non-crystalline In-Ga oxide of metal composition In:Ga = 2:1, O atom (bonded to 1 In and 2 Ga; 2.83 Å from the defect) at interstitial H (charge +1; as a hydroxyl; nearest metals In at 2.6 Å, In at 2.6 Å, In at 2.9 Å, In at 3.2 Å and Ga at 3.4 Å) | r2SCAN (remark: such values missed their lab check; a learned potential made the glass) | ¹⁷O QCC (C_Q) 5.78 MHz | asymmetry parameter of the nuclear quadrupole interaction 0.31
amorphous In-Ga-Zn oxide (In:Ga:Zn = 2:3:1), O atom (bonded to 1 In and 2 Ga; 2.84 Å from the defect) at an O vacancy (charge 0; the missing O was bonded to 1 In, 1 Ga and 1 Zn; nearest metals Ga at 1.4 Å, Zn at 2.0 Å, In at 2.0 Å, In at 3.3 Å and Zn at 3.4 Å) | LAK on r2SCAN geometries (remark: such values missed their lab check; a learned potential made the glass) | ¹⁷O QCC (C_Q) 6.14 MHz
amorphous In-Ga-Zn-O (In:Ga:Zn = 1:1:4), O atom (bonded to 1 In and 3 Zn; 3.06 Å from the defect) at an O vacancy (charge 0; the missing O was bonded to 4 Zn; nearest metals Zn at 1.5 Å, Zn at 1.8 Å, Zn at 1.9 Å, Zn at 2.8 Å and Zn at 3.3 Å) | HSE06 on r2SCAN geometries (remark: such values missed their lab check; a learned potential made the glass) | ¹⁷O QCC (C_Q) -2.26 MHz
amorphous InGaZnO4 of low density (4.75 g/cm³), O atom (bonded to 2 Ga and 1 Zn; 2.78 Å from the defect) at an O vacancy holding two H (charge +2; as one H on metal and a hydroxyl; the missing O was bonded to 2 In and 1 Ga; nearest metals Ga at 1.7 Å, In at 2.0 Å, In at 2.4 Å, Ga at 3.3 Å and Zn at 3.8 Å) | HSE06 on r2SCAN geometries (remark: such values missed their lab check; a learned potential made the glass) | ¹⁷O QCC (C_Q) 5.55 MHz
non-crystalline In-Ga oxide of metal composition In:Ga = 3:1, O atom (bonded to 2 In and 1 Ga at 1.82 to 2.24 Å), undefected host, quenched structure no. 3 | r2SCAN (remark: such values missed their lab check; a learned potential made the glass) | ¹⁷O QCC (C_Q) 5.37 MHz | asymmetry parameter of the nuclear quadrupole interaction 0.28
amorphous In-Ga-Zn-O (In:Ga:Zn = 3:1:2), O atom (bonded to 3 In and 1 Zn at 1.98 to 2.17 Å), undefected host, quenched structure no. 6 | HSE06 on r2SCAN geometries (remark: such values missed their lab check; a learned potential made the glass) | ¹⁷O QCC (C_Q) 1.17 MHz
amorphous In-Ga-Zn oxide (In:Ga:Zn = 1:2:1), O atom (bonded to 3 Ga; 3.63 Å from the defect) at an O vacancy holding two H (charge 0; as two H on metals; the missing O was bonded to 1 Ga and 3 Zn; nearest metals Zn at 1.7 Å, Zn at 1.9 Å, Zn at 1.9 Å, Ga at 2.4 Å and In at 3.5 Å) | r2SCAN (remark: such values missed their lab check; a learned potential made the glass; includes a lasting rearrangement of the glass) | ¹⁷O QCC (C_Q) 5.47 MHz | asymmetry parameter of the nuclear quadrupole interaction 0.40
amorphous In-Ga-Zn-O (In:Ga:Zn = 2:1:3), O atom (bonded to 1 In, 1 Ga and 1 Zn; 2.54 Å from the defect) at an O vacancy (charge 0; the missing O was bonded to 1 In, 1 Ga and 2 Zn; nearest metals Ga at 1.7 Å, In at 1.9 Å, Zn at 2.0 Å, Zn at 2.6 Å and Ga at 2.8 Å) | r2SCAN (remark: such values missed their lab check; a learned potential made the glass; it may ionize in a larger cell) | ¹⁷O QCC (C_Q) 5.16 MHz | asymmetry parameter of the nuclear quadrupole interaction 0.14
non-crystalline Ga-Zn oxide of metal composition Ga:Zn = 5:1, O atom (bonded to 2 Ga and 1 Zn; 3.08 Å from the defect) at an O vacancy holding two H (charge 0; as two H on metals; the missing O was bonded to 2 Ga and 2 Zn; nearest metals Zn at 1.8 Å, Ga at 2.0 Å, Ga at 2.1 Å, Zn at 2.3 Å and Ga at 3.3 Å) | HSE06 on r2SCAN geometries (remark: such values missed their lab check; a learned potential made the glass) | ¹⁷O QCC (C_Q) 5.97 MHz
amorphous In-Ga-Zn-O (In:Ga:Zn = 10:1:1), O atom (bonded to 4 In; 3.70 Å from the defect) at interstitial H (charge -1; as a hydroxyl; nearest metals In at 2.4 Å, In at 2.5 Å, In at 2.6 Å, In at 2.7 Å and In at 2.9 Å) | HSE06 on r2SCAN geometries (remark: such values missed their lab check; a learned potential made the glass; the structure isn't a minimum in HSE06; it may ionize in a larger cell; metals trap two of the electrons, and in HSE06 such forms are almost never as stable as charge +1; includes a lasting rearrangement of the glass) | ¹⁷O QCC (C_Q) 2.68 MHz
amorphous In-Ga-Zn-O (In:Ga:Zn = 2:1:1), O atom (bonded to 2 In and 1 Ga at 1.80 to 2.15 Å) (the higher in coupling of 2 such), undefected host, quenched structure no. 3 | r2SCAN (remark: such values missed their lab check; a learned potential made the glass) | ¹⁷O QCC (C_Q) 5.61 MHz | asymmetry parameter of the nuclear quadrupole interaction 0.10
amorphous In-Ga-Zn-O (In:Ga:Zn = 3:2:1), O atom (bonded to 2 In and 1 Zn; 3.77 Å from the defect) at interstitial H (charge +1; as a hydroxyl; nearest metals Ga at 2.4 Å, Ga at 2.7 Å, In at 2.8 Å, Ga at 3.1 Å and Ga at 3.4 Å) | LAK on r2SCAN geometries (remark: such values missed their lab check; a learned potential made the glass) | ¹⁷O QCC (C_Q) 5.84 MHz
non-crystalline Ga-Zn oxide of metal composition Ga:Zn = 2:1, O atom (bonded to 3 Ga; 2.91 Å from the defect) at an O vacancy holding one H (charge -1; as H on metal; the missing O was bonded to 2 Ga and 2 Zn; nearest metals Ga at 1.1 Å, Ga at 1.7 Å, Zn at 2.5 Å, Ga at 3.2 Å and Zn at 3.4 Å) | HSE06 on r2SCAN geometries (remark: such values missed their lab check; a learned potential made the glass; metals trap two of the electrons, and in HSE06 such forms are almost never as stable as charge +1; includes a lasting rearrangement of the glass) | ¹⁷O QCC (C_Q) 4.93 MHz
amorphous In-Ga-Zn-O (In:Ga:Zn = 2:2:1), O atom (bonded to 2 In and 2 Zn at 1.97 to 2.27 Å), undefected host, quenched structure no. 1 | r2SCAN (remark: such values missed their lab check; a learned potential made the glass) | ¹⁷O QCC (C_Q) -1.50 MHz | asymmetry parameter of the nuclear quadrupole interaction 0.81
non-crystalline Ga-Zn oxide of metal composition Ga:Zn = 1:2, O atom (bonded to 2 Ga and 1 Zn at 1.88 to 2.03 Å), undefected host, quenched structure no. 2 | r2SCAN with semicore states (remark: such values missed their lab check; a learned potential made the glass) | ¹⁷O QCC (C_Q) 5.78 MHz
non-crystalline In-Zn oxide of metal composition In:Zn = 5:1, O atom (bonded to 3 In at 2.01 to 2.09 Å), undefected host, quenched structure no. 1 | LAK on r2SCAN geometries (remark: such values missed their lab check; a learned potential made the glass) | ¹⁷O QCC (C_Q) 5.63 MHz
amorphous In-Ga-Zn-O (In:Ga:Zn = 1:1:2), O atom (bonded to 3 In at 2.03 to 2.13 Å), undefected host, quenched structure no. 1 | LAK on r2SCAN geometries (remark: such values missed their lab check; a learned potential made the glass) | ¹⁷O QCC (C_Q) 5.35 MHz
non-crystalline Ga-Zn oxide of metal composition Ga:Zn = 1:1, O atom (of a hydroxyl; neighbours Zn at 1.95 Å (which has 3 O), Zn at 1.98 Å (4 O), Zn at 2.26 Å (5 O); H at 0.975 Å; 0.98 Å from the defect) at an O vacancy holding two H (charge +2; as one H on metal and a hydroxyl; the missing O was bonded to 2 Ga and 1 Zn; nearest metals Ga at 1.7 Å, Ga at 2.1 Å, Zn at 2.2 Å, Zn at 3.3 Å and Zn at 3.5 Å) | LAK on r2SCAN geometries (remark: such values missed their lab check; a learned potential made the glass) | ¹⁷O QCC (C_Q) -6.05 MHz | asymmetry parameter of the nuclear quadrupole interaction 0.66
amorphous In-Ga-Zn-O (In:Ga:Zn = 4:2:3), O atom (bonded to 3 In at 2.03 to 2.18 Å), undefected host, quenched structure no. 6 | HSE06 on r2SCAN geometries (remark: such values missed their lab check; a learned potential made the glass) | ¹⁷O QCC (C_Q) 5.45 MHz
amorphous In-Ga-Zn-O (In:Ga:Zn = 4:1:1), O atom (bonded to 4 In; 3.24 Å from the defect) at an O vacancy (charge 0; the missing O was bonded to 3 In; nearest metals In at 1.5 Å, In at 1.9 Å, In at 2.9 Å, In at 3.5 Å and In at 3.7 Å) | HSE06 on r2SCAN geometries (remark: such values missed their lab check; a learned potential made the glass; the structure isn't a minimum in HSE06) | ¹⁷O QCC (C_Q) -3.05 MHz
amorphous In-Ga-Zn-O (In:Ga:Zn = 3:1:1), O atom (bonded to 2 Ga and 1 Zn; 3.25 Å from the defect) at interstitial H (charge -1; as a hydroxyl; nearest metals In at 2.6 Å, In at 2.6 Å, In at 3.2 Å, Ga at 3.3 Å and Zn at 3.7 Å) | HSE06 on r2SCAN geometries (remark: such values missed their lab check; a learned potential made the glass; metals trap two of the electrons, and in HSE06 such forms are almost never as stable as charge +1) | ¹⁷O QCC (C_Q) 4.87 MHz
amorphous In-Ga-Zn-O (In:Ga:Zn = 5:1:6), O atom (bonded to 2 In and 2 Zn at 1.91 to 2.26 Å), undefected host, quenched structure no. 2 | HSE06 on r2SCAN geometries (remark: such values missed their lab check; a learned potential made the glass) | ¹⁷O QCC (C_Q) 3.19 MHz
non-crystalline In-Ga oxide of metal composition In:Ga = 1:1, O atom (bonded to 1 In and 2 Ga at 1.84 to 2.11 Å), undefected host, quenched structure no. 1 | r2SCAN with semicore states (remark: such values missed their lab check; a learned potential made the glass) | ¹⁷O QCC (C_Q) 5.22 MHz
non-crystalline In-Zn oxide of metal composition In:Zn = 2:1, O atom (bonded to 1 In and 3 Zn; 3.89 Å from the defect) at an O vacancy (charge +2; the missing O was bonded to 1 In and 3 Zn; nearest metals Zn at 2.0 Å, Zn at 2.0 Å, Zn at 2.3 Å, In at 2.7 Å and In at 3.3 Å) | r2SCAN (remark: such values missed their lab check; a learned potential made the glass) | ¹⁷O QCC (C_Q) -1.10 MHz | asymmetry parameter of the nuclear quadrupole interaction 0.68